DFT results

Calculations on monoclinic HfAgRbTe3 (P21/m) with r²SCAN+rVV10 yield a D_calc of 6.57 g cm⁻³, an energy relative to competing phases of -17 meV/atom and a cohesive energy (E_coh) of 3.94 eV per atom.

Calculations on orthorhombic dicalcium germanide (Pnma) with the Wannier-Mott model (on r²SCAN's masses and permittivity) (remark: by the Wannier-Mott model) yield a theoretical excitonic binding energy entering the optical bandgap of 0.01 eV.

With r²SCAN, we obtain for rhombohedral barium nitride (R-3c) a G of 11 GPa and a Young's modulus E of 30 GPa.

With r²SCAN, we obtain for orthorhombic ZnDy (Cmcm) (spin-paired calculation) a cell volume per atom of 23 Å³/atom.

Calculations on monoclinic tin sesquioxide (P21/c) with HSE yield a theoretical bandgap of 2.6 eV.

Calculations on orthorhombic InBiBa4O8 (Cmmm) with derived from G₀W₀@HSE06 yield a G0W0 correction to the HSE06 band gap of 0.65 eV.

With r²SCAN, we obtain for triclinic Hf3Lu4O12 (P-1) a magnetic moment of 0.0 Bohr magnetons per atom.

Calculations on rhombohedral InCo4Ge3 (R3) with r²SCAN yield a bulk modulus B_0 of 155 GPa.

With r²SCAN, we obtain for a (11-20) slab of hexagonal manganese sulfide (P63/mmc) a γ_surf of 0.6 J/m2.

Calculations on trigonal VMg2O3 (P-3m1) with r²SCAN+U yield a spin-spiral energy gain over the lowest collinear state of 9.7 meV per magnetic atom, a spin-spiral rotation angle per unit length of 805 ° per nm, a real-space periodicity of the spiral magnetic order of 4 Å and a canting angle from collinear alignment of the spin spiral's closest spins that rotate relative to each other of 60 degrees.

Calculations on a (1 0 1) slab of tetragonal Al5Co2Ta (I4/mmm) (spin-paired calculation) with r²SCAN yield a vacuum work function of 4.6 eV.

Calculations on orthorhombic Y5Ge6 (Cmcm) with r²SCAN+rVV10 yield a ΔE_f of -0.9 eV per atom.

With r²SCAN, we obtain for hexagonal lithium sulfide (P63/mmc) a D_calc of 1.80 g cm⁻³, an energy relative to competing phases of 139 meV/atom and a cohesive energy (E_coh) of 3.41 eV per atom. As measured, Li2S (Fm-3m) has a density of 1.66 g/cm³ (given as specific gravity) and a cohesive energy of 3.59 eV per atom (heats of formation).

With r²SCAN, we obtain for cubic Cr2AlS4 (Fd-3m) a ΔE_f of -1.1 eV per atom.

With AFQMC on cohesion (against r²SCAN), we obtain for KLiBeO2 (C2/c) an AFQMC correction to the cohesive energy of -0.02 eV per atom.

With an optimally tuned hybrid (PBE-based, with a spin-orbit correction), we obtain for Zn3(BO3)2 (C2/c) a theoretical band gap indirectness (E_dir − E_g) from the optimally tuned hybrid of 0.19 eV.